* O_i near the a-HfO2/a-InGa3Zn2O8 interface, 0.0 Å into the amorphous HfO2 from interface 2, bonded to 2 O at charge +2, bonded to 2 Hf + 1 In + 1 Zn at charge -2: DFT-HSE06 (remark: one site in one model; a metastable level; includes a wider rearrangement of the stack; the defect moves or rebonds away from this site; not converged with the cell's size; this method missed its lab check) (-1/-2) charge transition level above the a-HfO2 VBM 1.45 eV, conduction band minimum of amorphous HfO2 minus the (-1/-2) charge transition level 4.10 eV
* amorphous Ga-Zn oxide (Ga:Zn = 1:2), O atom (bonded to 2 Ga and 1 Zn at 1.83 to 1.93 Å) (the lower in coupling of 2 such), defect-free, quenched sample 3: DFT-r2SCAN (remark: such values missed their lab check; a learned potential made the glass) ¹⁷O C_Q 4.69 MHz, EFG tensor asymmetry 0.26
* H interstitial near the a-SiO2/β-Ga2O3(010) interface, 0.0 Å into the β-Ga2O3 from interface 2, bonded to 1 O at charge +1, bonded to 1 Ga at charge -1: DFT-HSE06 (remark: one site in one model; the H stays a proton, with its electrons on the stack's own atoms) net spin moment, q = 0 1 μ_B, minimum bond length at the H atom (H–O bond), charge state 0 1.041 Å, net atomic charge on the H atom from IAO population analysis, charge state 0 0.39 e, highest Hirshfeld atomic spin density, on Ga, q = 0 0.56 μ_B
* NbSi2 [P6222, No. 180], V_Nb–H complex, H next to 2 Si and 1 Nb: DFT-r2SCAN shortest H-Si interatomic distance 1.76 Å, shortest H-Nb interatomic distance 1.89 Å, off-centre distance of hydrogen from the closest ideal niobium site (vacated) 1.71 Å
* Ni3Al [Pm-3m, No. 221], P diffusing interstitially, on the way P takes a site of Ni and pushes that atom out: PBEsol on rescaled r2SCAN geometries (remark: not checked against measurements; run without spin, though r2SCAN would give the crystal moments) 3D migration energy barrier Em without zero-point correction 1.86 eV, activation energy for three-dimensional migration including r2SCAN zero-point energy 1.81 eV
* amorphous indium gallium oxide with an atomic In:Ga ratio of 1:1, O atom (neighbours Ga at 1.90 Å (which has 4 O), Ga at 1.96 Å (4 O), In at 2.13 Å (5 O)), defect-free, quenched sample 8, 1 eV broadening, energy scale calibrated to ZnO's measured peak: LAK with a full core hole on r2SCAN geometries (remark: not checked against measurements; a learned potential made the glass) oxygen K-edge photoabsorption cross section at peak 1 of 2 1.00 Mb, maximum cross-section σ_max of O K-edge absorption peak 2 of 2 1.16 Mb
* Mn_4/SiO2(101) (α-cristobalite, 2.4 OSiMe3 nm⁻², 2.4 OH nm⁻²), lowest form found, unreacted with the surface: DFT-PBEsol (remark: the same calculation in r2SCAN+rVV10 missed its lab check; may include a change of the surface itself; an atom lies within the surface; rests on an intact structure that is metastable against reacting with the surface; a cluster changed between flat and heaped in this method; the flat form may be barely stable, or a saddle; its magnetic state differs between methods; the flat form isn't level) Eb = (E_slab + n E_atom − E_cluster/slab)/n 1.47 eV, E_frag (2 + 2 atoms, fragments adsorbed) 2.93 eV
* NH2/H-terminated AlN(10-10) (one NH2 per surface Al, one H per surface N), reaction NH2* + H2O2 → OOH* + NH3 (surface group's replacement), 0.93 nm² cell: r2SCAN+rVV10 (remark: other bonds change too) vibrational zero-point contribution to the energy barrier from the adsorbed state 0.04 eV, ZPE correction to the TS energy (relative to separated reactants) 0.11 eV, ZPE contribution to ΔE_rxn (separated products relative to separated reactants) -0.01 eV
* Al(CH3CH(CH2)CH3)3 adsorbed on Al/Ni-terminated NiAl(110) precovered with 1.8 dmap per nm², 1.64 nm² cell, dmap: 1-dimethylamino-2-propoxide: optB88-vdW//rev-vdW-DF2 (remark: the same calculation in rev-vdW-DF2 missed its lab check on clean surfaces) binding energy to the surface (negative if bound) -0.99 eV
* H-terminated Si(111) with 5.2 H per nm² replaced by F, one impact of a neutral 25 eV Ar atom, incident along the normal, on a line that passes 1.28 Å from F 1.6 Å above the top and 1.25 Å from Si 0.1 Å below the top, slab at 0 K, depths below the host's highest atom, negative above it: r2SCAN molecular dynamics (remark: one trajectory, not a mean) kinetic energy of the substrate at t = 1.2 fs 0.00 eV, kinetic energy of the substrate at t = 7.1 fs 0.00 eV, kinetic energy of the substrate at t = 13 fs 0.03 eV, kinetic energy of the substrate at t = 19 fs 0.83 eV, kinetic energy of the substrate at t = 21.5 fs 1.98 eV, kinetic energy of the substrate at t = 25.5 fs 4.40 eV
* BaZrO3 (perovskite, 8 f.u. cell, 1 Na in place of Ba, 1 F in place of O), lowest arrangement found, stress-free, space group Amm2: r2SCAN+rVV10 (remark: not checked against measurements) calculated band-gap energy 3.79 eV
* MgCp2 adsorbed on amorphous HfO2 with 6.7 F per nm², coverage 0.84 per nm², intact: r2SCAN+rVV10 (remark: not checked against measurements; partly dissociated, with a bond stretched by over 18%; one small patch, and a learned potential made the glass; the surface is metastable, as it has a lower form; a bond of the surface opens) ΔE_ads (negative means binding) -1.48 eV
* gas-phase ion-pair formation e⁻ + MoOCl(OiPr) → MoOCl⁻ + OiPr⁺ (rearranged) + e⁻: CCSD(T)//ωB97X-D3(BJ) (remark: not checked against measurements; some of this molecule's thresholds have a large triples correction; a ground state's spin is unsure) 0 K thermochemical threshold energy 8.45 eV
* TaSi2 [P6222, No. 180], Cl diffusing interstitially: PBEsol on rescaled r2SCAN geometries (remark: not checked against measurements) 3D migration energy barrier Em without zero-point correction 0.90 eV, activation energy for three-dimensional migration including r2SCAN zero-point energy 0.89 eV
* C_i near the interface of nitrided SiO2 with polar-face 4H-SiC, 1.2 Å into the amorphous SiO2 from interface 1, the Si face, (0001), of 4H-SiC against nitrided SiO2, bonded to 1 C + 1 H at charge +2, bonded to 1 C + 1 H + 2 Si at charge -2: HISS (remark: one site in one model; the defect moves or rebonds away from this site; not converged with the cell's size; the same calculation in HSE06 missed its lab check) defect effective U parameter centered on charge state +1 0.47 eV
* Ru2Al3 [I4/mmm], Mo migration by the vacancy mechanism, on Ru's site, paired with a vacancy of Ru: PBEsol on r2SCAN geometries (remark: the same calculation in r2SCAN missed its lab check; an upper bound) activation energy for diffusion with a frozen-in vacancy concentration 2.97 eV
* decomposition of RuCl4* to RuCl3* + Cl* over aluminum-terminated RuAl(100) with preadsorbed ruthenium (22.3 atoms/nm²), 1.07 nm² cell: rev-vdW-DF2 (remark: the layer has a lower arrangement that the search missed; the program warned about an electronic state; the layer rearranges into a lower form than its reference; the layer is metastable) Ru–Cl distance in the transition state, breaking bond 2.92 Å, TS imaginary mode frequency with a frozen slab (absolute value) 83 1/cm, net atomic Bader charges summed over the adsorbate in the transition state -1.33 e, E_ZPE(TS) − E_ZPE(IS) -0.02 eV
* reaction of Ge(OH)–OGeOH (model compound for GeO) with HF and the H3O⁺ ion that cleaves the Ge–O linkage in water, 3 further explicit waters, etchant at 1 mol/L, its parts already together, associative path: LC-ωPBE-D3(BJ)/SMD//B3LYP-D4 (remark: this method missed its lab check; no saddle was found, so a constrained structure stands in for it) Gibbs energy of activation Δ‡G for TS1 measured from the isolated reactants (formation of the Ge-O bond, 25 °C) 18.8 kJ/mol
* wurtzite GaN [P63mc], B on Ga's site next to a vacancy of N, net spin 0 μB at charge +3 and 1 μB at charge +2: DFT-r2SCAN (remark: one charge is never the lowest (negative U); such energies were too low in their lab check) vertical emission energy for radiative electron capture at charge state +3 1.11 eV, vertical photoionisation energy for hole release from charge state +3 1.25 eV
* gas-phase protolysis Sc(Me-amd)Cp2 + HCl → Sc(Me-amd)CpCl + CpH, Me-amd: N,N'-dimethylacetamidinate: transition-state theory with Eckart tunneling on PW6B95-D3(BJ)//ωB97X-D3(BJ) (remark: the same calculation in ωB97M-V missed its lab check on rates; a lower saddle may exist) log10 k at 100 °C (high-pressure limit, k in cm³ molecule⁻¹ s⁻¹) -18.5, log10 k at 200 °C (high-pressure limit, k in cm³ molecule⁻¹ s⁻¹) -17.6, log10 k at 300 °C (high-pressure limit, k in cm³ molecule⁻¹ s⁻¹) -16.9, log10 k at 400 °C (high-pressure limit, k in cm³ molecule⁻¹ s⁻¹) -16.4
* Ge, Ga at a substitutional site adjacent to a monovacancy, at the measured lattice, charge 0, spin 1/2, about Cs symmetry, nucleus: Ge with 4 Ge at 2.45 to 2.48 Å, 2.48 Å from the atom with the most spin, mean of 2 alike: DD-PBE0 on HSE06 geometries (remark: sensitive to the k-mesh; rough, as it's sensitive to the k-mesh; the isotropic part lacks core polarization) a_iso(⁷³Ge) -8.02 MHz, uniaxial part (A∥ − A_iso)/2 of the Ge-73 hyperfine tensor -2.14 MHz
* aqueous cleavage of the Si-As bond of SiH2(OH)-AsH2 (a cluster model of arsenic-doped silicon) by HF with H3O⁺, 3 further explicit waters, etchant at 1 mol/L, its parts already together, associative path: PBE0-D3(BJ)/SMD//B3LYP-D4 (remark: this method missed its lab check) Gibbs free energy of the reactant complex relative to the separated reactants at 25 °C 17.4 kJ/mol, first transition-state Gibbs energy referenced to infinitely separated reactants (silicon–fluorine bond formation and 3 hydrogen transfers, 25 °C) 52.5 kJ/mol, ΔG of the first intermediate (adduct) vs. separated reactants at 25 °C 18.7 kJ/mol, ΔG(separated reactants → TS2) at 25 °C (H transfer) 49.5 kJ/mol, Gibbs energy ΔG of the 2nd intermediate (addition complex) relative to the infinitely separated reactants at 25 °C 24.2 kJ/mol, Gibbs free energy change for forming the third intermediate (adduct) from the isolated reactants at 25 °C 33.8 kJ/mol
* C-doped AlN (P63mc, 6.25% of Al sites substituted, 3.0×10²¹ cm⁻³), periodic array of neutral dopants, at the undoped r2SCAN lattice, site symmetry m, no spin-orbit coupling: TASK on r2SCAN geometries (remark: not checked against measurements) mean energy of the minority-spin C p level in the conduction band (above the valence band edge) 5.89 eV, bottom of the minority-spin C p level in the conduction band (above the valence band edge) 5.60 eV, top of the minority-spin C p level in the conduction band (above the valence band edge) 6.06 eV, filling of the minority-spin C p level in the conduction band 0.0 %, share on C of the minority-spin C p level in the conduction band 50 %
* gas-phase conversion of BBr3 to BBr2PH2 via protonolysis by PH3 with release of HBr: r2SCAN-D4//ωB97X-D3(BJ) H(products) − H(reactants) at 298 K 42.7 kJ/mol